Computed values

Formula	Space group	Case	Functional	Calculated max. energy gap near E_F [eV]	Calculated highest occupied to lowest unoccupied eigenvalue gap [eV]	expt.
Ga₅Al₃As₈	#156	-	DFT-PBEsol	0.718	0.718	-
cuprite Cu₂O	-	neutral V_O defect, 24-atom supercell	DFT-PBEsol	0.945	0.945	undoped Cu2O (Pn-3m): band gap = 2.2 eV (direct)